Calculated properties

Calculations on a (101) thin film of Bi$_{2}$PdLa (thickness: approx. 8 Å, indexing: ordered cell, substitution: Pb for outermost Bi) with HSE06 yield a calculated bandgap energy of 0.00 eV.

With optB88-vdW, we obtain for In$_\text{Bi}^{0}$ (next to 8 Bi and 4 Ca) in tetragonal Bi$_{5}$InCa$_{2}$ (I4/mmm, no. 139) (32 atoms per supercell, pure elements as reference) (remark: doubtful: it includes the strain energy of another functional's geometry) a formation energy of -0.11 eV.

Calculations on a neutral Ba vacancy (3-fold site) in Ba8RhAu4 (R-3m) (26-atom cell, from the pure elements) with r2SCAN yield a formation energy of 1.48 eV.

With vdW-DF3-opt2, we obtain for orthorhombic RuTa$_{2}$ (Fmmm, no. 69) (remark: doubtful: the average over energy may be far from the value at the Fermi level itself, and can even change the other way) a D(E) averaged from about 0.4 eV below to about 0.4 eV above E$_{F}$ of 0.813 states/eV per atom.

Calculations on Nb substituting for Mg in AlB2-type MgB2 (P6/mmm) (12.5% Nb) with PBEsol+SOC yield a D(E) averaged from about 0.4 eV below to about 0.4 eV above E$_{F}$ of 0.279 states/eV per atom.

Calculations on In$_\text{Ga}$ in trigonal Ga$_{2}$RhSr$_{6}$ (P31m, no. 157) (site fraction 1/6) with r2SCAN yield a D(E) averaged from about 0.4 eV below to about 0.4 eV above E$_{F}$ of 0.677 states/eV per atom.

With HSE06, we obtain for the (11$\bar{2}$0) face of trigonal Al$_{2}$VTi$_{3}$N$_{2}$ (P3m1, no. 156) (7.3 Å thick film) (remark: doubtful: it includes the strain energy of another functional's geometry) a surface energy γ of 2.35 J m⁻².

Calculations on Ca2YAg (P4mm) with r2SCAN yield a D(E) averaged from about 0.2 eV below to about 0.2 eV above E$_{F}$ of 0.977 states/eV per atom and an average band velocity magnitude at E$_{F}$ of 2.891 10⁵ m/s.